Within LDA, orthorhombic FeGaInMn (No. 47) (remark: doubtful: it includes the strain energy of another functional's geometry) is found to have an energy of mixing from MnFeGa2 and MnFeIn2 in the P4/mmm structure of 52.84 meV/atom.
Mn2Fe2In3Ga (Fmmm) was studied in MS-PBEl (remark: not the ground state; doubtful: it includes the strain energy of another functional's geometry), where its energy of mixing from MnFeGa2 and MnFeIn2 in the P4/mmm structure equals 46.26 meV/atom.